Computed values

| Formula | Space group | Theory | Remark | Formation energy [eV/atom] |
|---|---|---|---|---|
| Na2InSbI5Br | P1 | MS2 | doubtful: it includes the strain energy of another functional's geometry | -0.9 |
| orthorhombic intermetallic NbMo2 | #67 | HSE06 | doubtful: it includes the strain energy of another functional's geometry | 0.0 |